| formula | space group | theory | result |
|---|---|---|---|
| CaRh6SiSb3 | P-6m2, #187 | DFT-r2SCAN | shear elastic modulus 72 GPa; tensile modulus 189 GPa |
| Fe6Ge2B | P-62m | DFT-r2SCAN | elongation of the Wulff shape 1.09; ECS flatness 1; Wulff area fraction of the main facet family 44 %; weighted surface energy of the Wulff shape 1.71 J m⁻²; nanoparticle formation energy (size 5 nm) 0.050 eV/atom; sphericity of the equilibrium crystal shape 0.95 |